monoclinic HfO2 in P21/c, P(Hf), orientationally averaged, 1×10²⁰ cm⁻³ defects in the +1 charge state, P displaced from the lattice site on relaxation, without phonon–carrier scattering | HSE06 (partly with r²SCAN force constants) + T-matrix and Boltzmann transport (remark: the same calculation in r2SCAN missed its lab check on dopants that give free carriers; the host's anharmonic force constants fit less well than usual) | lattice thermal conductivity at 300 K with defect scattering from the mass difference only 12.3 W/mK
h-BN-like AlN with 12.5% B substitution on the cation sublattice, layers constrained to be planar, zero stress, one Al42B6N48 special quasirandom structure (SQS) | HSE06 on r²SCAN+rVV10 geometries (remark: not checked against measurements) | VBO vs. wurtzite phase, anion-site alignment 1.23 eV | shift of the conduction band minimum from its wurtzite-phase value, referenced to the anions -0.08 eV
the reaction Ni(CH2CHCH2)* → Ni* + CH2CHCH2* on Al/Ni-terminated NiAl(110) | harmonic transition-state theory on RPBE//rev-vdW-DF2 | log10(kf/s⁻¹) at 200 °C -4.4 | log10(kf/s⁻¹) at 300 °C -1.6 | log10(kf/s⁻¹) at 400 °C 0.3 | common logarithm of the rate constant of the back reaction in s⁻¹ per site, at 300 °C and unit coverages 8.5
monoclinic HfO2, space group P21/c, with Si substituted on 6.25% of the cation sublattice, coherent with the (001) plane of the polar phase at -2% biaxial strain, in its own most stable orientation, one SQS supercell (Hf30Si2O64) | r²SCAN+rVV10 (remark: not checked against measurements) | calculated bandgap (counting any defect levels) 4.32 eV
reaction CoCp(CO)2(g) + 2 SiHCl3(g) + 1/2 H2(g) → CoSi(s) + SiCl4(g) + CpH(g) + 2 CO(g) + 2 HCl(g) | r²SCAN+rVV10//rev-vdW-DF2 (remark: this method missed its lab check, putting depositions too far uphill) | ZPE-uncorrected reaction energy (electronic energies only) 2.23 eV | reaction free energy at 200 °C with each gas at 1 bar 0.57 eV | reaction free energy at 300 °C with each gas at 1 bar 0.24 eV | reaction free energy at 400 °C with each gas at 1 bar -0.08 eV
Si(100)-(2×1), with one H on each dimer atom versus methylated amorphous SiO2 (a model of SiOCH), with 2.8 Si-CH3 and 1.4 OH per nm², initial uptake of Si2Cl6 after the inhibitor (dimethylamino)trimethylsilane (100 Pa; a full layer wherever it stays), precursor pressure of 10 Pa | transition-state theory on HSE06-D3(BJ)//r²SCAN+rVV10 (no better than guessing on published processes) (remark: r2SCAN+rVV10 missed its lab check on sticking probabilities; first steps on ideal surfaces, not a film's selectivity; one patch of a glass that a learned potential made; the limits are for a further step that takes 1 s or no time; the slab may have a lower form; this approach missed its lab check on selectivity; uptake on SiOCH may be too low) | lower limit of the log10 uptake rate ratio (H-terminated Si/SiOCH) at 250 °C -2.7 | lower limit of the log10 uptake rate ratio (H-terminated Si/SiOCH) at 400 °C -1.9 | lower limit of the log10 uptake rate ratio (H-terminated Si/SiOCH) at 550 °C -1.3 | upper bound of log₁₀ of the uptake rate on hydrogen-terminated silicon relative to SiOCH at 250 °C 0.4 | upper bound of log₁₀ of the uptake rate on hydrogen-terminated silicon relative to SiOCH at 400 °C 0.5 | upper bound of log₁₀ of the uptake rate on hydrogen-terminated silicon relative to SiOCH at 550 °C 0.6
HfO2 (polar orthorhombic Pca2₁) doped with Sc on 6.25% of the cation sublattice and charge-balanced by vacancies on 1.56% of O sites, coherent with the (001) plane of the polar phase at -3% biaxial strain, in its own most stable orientation, one SQS supercell (Hf30Sc2O63) | HSE06 on r²SCAN+rVV10 geometries (remark: not checked against measurements) | E_HOMO − E_HOMO(polar Pca2_1 film), anion-aligned -0.16 eV | CBM relative to the polar Pca21 film's CBM, anion-aligned -0.07 eV
gas-phase reaction GaCl2(NHEt) → GaCl2 + NHEt | CCSD(T)//PBE0-D3(BJ) (remark: not checked against measurements) | BDE_298 346.9 kJ mol⁻¹